rev-vdW-DF2 predicts that monoclinic AlB3N4 in Pm (-2% uniaxial strain along [100]) has an average electron effective mass of 0.60 m_e. PBE+D3(BJ) predicts that rhombohedral ReSSe in R3m has a unit cell dimension a of 3.126 Å, a unit-cell edge length c of 19.14 Å, a theoretical density of 9.142 g cm⁻³ and an avg. NN distance r_NN of 2.436 Å. revTPSS gives orthorhombic GaAlBP3 in C222_1 (+4.5% shear strain between [010] and [001]) an average electron effective mass of 0.33 m_e. PBE+U gives tetragonal CuNiNbO4 (copper nickel niobium oxide) in P4_122 a unit cell dimension a of 6.199 Å and a unit-cell edge length c of 9.306 Å. PET-OMat-S (machine-learned potential) gives Co2Si in Pnma a formation energy per atom of -0.5 eV per atom. When it is measured, the formation enthalpy is -27.6 kcal/mol (298 K, listed as formation energy). PBE predicts that hexagonal InSe (indium selenide) in P6_3/mmc has a formation energy per atom of -0.4 eV per atom. In experiments on InSe (phase not stated), the formation enthalpy is -118 kJ/mol (powder, 298.15 K, uncertainty 13 kJ/mol, auxiliary data not documented, oxygen combustion calorimetry). LDA gives monoclinic Zn4Se3Te in Cm an average electron effective mass of 0.09 m_e. LDA gives tetragonal SI2 in P4_2/mnm (on the lattice of SeI2) a bulk modulus B of 8 GPa. PET-MAD-S 1.6 (machine-learned potential) predicts that GaIn3N4 in Pm (+2% biaxial strain in the (001) plane) has an average volume per atom of 15 Å3/atom. PBE predicts that TlCu4Se3 in P4/mmm (-3% uniaxial strain along [001]) has a density of states N(E) averaged over approximately E_F ± 0.2 eV of 0.375 states/eV per atom. HSE06@PBE predicts that PbSrZr2O6 in P4/mmm has a calculated lowest direct bandgap of 4.459 eV. LDA predicts that hexagonal Ge3Si3N8 in P-6 has a calculated VBM–CBM gap of 3.3 eV.